a CrB(010) [Cmcm]/Bi(01-12) [R-3m] junction was studied in r2SCAN+rVV10, where its W$_{sep}$ equals 2.42 J m-2, its shortest interatomic distance across the interface equals 2.72 Å and its work function difference (film minus the substrate) equals 0.102 eV.